When a (100)-oriented NdP5 surface [P21/m, No. 11] (top layer Nd, then 3 P, from the bulk band edges) is calculated with HSE06 (remark: 4f levels left out), the ionisation energy is 4.1 eV.
When a (001)-oriented T′-Nd2CuO4 surface (top layer a half-occupied layer of CuO2, then Nd, from the bulk band edges) is calculated with HSE06 (remark: 4f levels left out), the ionisation energy is 6.9 eV.
When a (20-1)-oriented Ag2CuFeF7 surface [C2/c, No. 15] (top layer a half-occupied layer of F, then F and F, from the bulk band edges) is calculated with r2SCAN+U, the ionisation energy is 6.5 eV.
When a (11-20)-oriented Ba3Sr3As2P4 surface [P-62m, No. 189] (top layer 2 Ba, then Ba, from the bulk band edges) is calculated with HSE06 (remark: The ionisation energy lies outside the usual range, so it may be wrong), the ionisation energy is 1.9 eV.
We ran HSE06 on a (001)-oriented SrLaCuSe3 surface [Cmcm, No. 63] (top layer a half-occupied layer of SrCuSe, then Se, from the bulk band edges) and found that its ionisation energy is 5.6 eV.
When a (100)-oriented LiYW2O8 surface [P2/c, No. 13] (top layer a half-occupied layer of Li, then O, from the bulk band edges) is calculated with r2SCAN, the ionisation energy is 7.6 eV.
We ran r2SCAN+rVV10 on the (010) surface of CaB3O3(OH)5·H2O [P-1] (ending in H over O2H, from the bulk band edges) and found that its ionisation energy is 7.3 eV.
When a (001)-oriented AgCd2AlTe4 surface [I-42m, No. 121] (top layer a half-occupied layer of Cd, then 2 Te, from the bulk band edges) is calculated with HSE06, the ionisation energy is 5.5 eV.
We ran HSE06 on a (100)-oriented MgTe surface [F-43m, No. 216] (top layer a half-occupied layer of Mg, then Te, from the bulk band edges) and found that its ionisation energy is 7.5 eV.
When a (01-1)-oriented C18H10N4O4Zn surface [P-1, No. 2] (top layer H (out of OH), then H (out of ZnCH), C, C, H, a half-occupied layer of C, N, ZnC (out of ZnCH), C, O (out of OH) and N, from the bulk band edges) is calculated with r2SCAN+rVV10, the ionisation energy is 5.8 eV.
When a (001)-oriented Ca3Al2P4 surface [C2/c, No. 15] (top layer a half-occupied layer of Ca, then Al, from the bulk band edges) is calculated with r2SCAN, the ionisation energy is 3.9 eV.
We ran r2SCAN+rVV10 on the (20-1) surface of Cd2Sn2SbP3 [C2] (ending in half a plane of P over Sn, from the bulk band edges) and found that its ionisation energy is 4.9 eV.